Formula & Case & Theory & Remark & Atoms-in-molecules (AIM) charge on Na [e] & net spin magnetization [μB] \\
\hline
extra Na atom in organosilicate glass (SiCOH) with one methyl group to three Si & in the +1 charge state, mean over the most stable site of each cell & DFT-r2SCAN & the glass is a bond-switching model & 0.92 & 0 \\